MgAu2F8 in #12; r2SCAN+rVV10 (remark: doubtful); c-axis length 5.320 Å
Rb2Ca2SbBi in #99, uniaxial strain ε = +1.5% along [100]; r2SCAN meta-GGA; c-axis length 8.518 Å; theoretical density 3.795 g/cm^3; mean NN distance 3.374 Å; shortest Rb nearest-neighbour distance 3.750 Å; d_max from Rb to its first coordination shell 4.768 Å; mean transverse strain ε_trans -0.304 %
ScCo3B2 in #191, uniaxial strain ε = +2% along [11-20]; r2SCAN meta-GGA; c-axis length 2.881 Å; theoretical density 6.662 g/cm^3; mean NN distance 2.155 Å; shortest Co nearest-neighbour distance 2.020 Å; d_max from Co to its first coordination shell 2.028 Å; mean transverse strain ε_trans -0.551 % [experiment: unstrained ScCo3B2 (P6/mmm): c = 2.977 Å (298 K)]
BaIrSiO6 in #149, uniaxial strain ε = -2% along [11-20]; r2SCAN meta-GGA; c-axis length 5.832 Å; theoretical density 6.086 g/cm^3; mean NN distance 1.900 Å; shortest O nearest-neighbour distance 1.780 Å; d_max from O to its first coordination shell 1.934 Å; mean transverse strain ε_trans 0.698 %
CaBi2SnO6 in #146, uniaxial strain ε = -0.5% along [11-20]; r2SCAN meta-GGA; c-axis length 14.81 Å; theoretical density 7.537 g/cm^3; mean NN distance 2.137 Å; shortest Bi nearest-neighbour distance 2.236 Å; d_max from Bi to its first coordination shell 2.627 Å; mean transverse strain ε_trans 0.236 %
Cd2Zn3S2Se3 in #160, ε_biax = +2% in the (11-20) plane; HSE06 hybrid DFT; c-axis length 51.29 Å; theoretical density 4.866 g/cm^3; mean NN distance 2.474 Å; shortest Cd nearest-neighbour distance 2.540 Å; d_max from Cd to its first coordination shell 2.676 Å; out-of-plane strain normal to (11-20) -1.571 %
MoSi2-type Ti2Pd in I4/mmm, -3% biaxial strain in the (100) plane; r2SCAN meta-GGA; c-axis length 9.623 Å; theoretical density 7.245 g/cm^3; mean NN distance 2.706 Å; shortest Pd nearest-neighbour distance 2.706 Å; d_max from Pd to its first coordination shell 2.706 Å; out-of-plane strain normal to (100) 3.064 % [experiment: unstrained Ti2Pd (C11b, I4/mmm): a = 3.09, c = 10.04 Å]
FrLi3S2 in #164, ε_biax = -2% in the (10-10) plane; r2SCAN meta-GGA; c-axis length 6.442 Å; theoretical density 2.584 g/cm^3; mean NN distance 2.495 Å; shortest S nearest-neighbour distance 2.224 Å; d_max from S to its first coordination shell 2.226 Å